r²SCAN+rVV10 run on Ga2V4C (space group Fd-3m, no. 227) finished: interfacial adhesion work W_adh with Ru(0001) at the r²SCAN+rVV10 level = 5.07 J m-2